We ran r²SCAN on LiBC (space group P63/mmc) and found that its magnitude of C_Q(B) is 2.85 MHz, its highest nuclear quadrupole resonance frequency of boron is 1.42 MHz, its V_zz(C) is 3.28 ×10²¹ V/m² and its C quadrupolar asymmetry parameter η_Q is 0.00. We ran r²SCAN+rVV10 on triclinic CuC10N2H6Br6 (space group #2) and found that its magnetic polarization J is 0.030 T.